Calculated properties

crystal; space group; functional; energy of formation [eV per atom]
Ba1 Bi2 Se4; Cmcm, #63; r2SCAN+rVV10; -1.00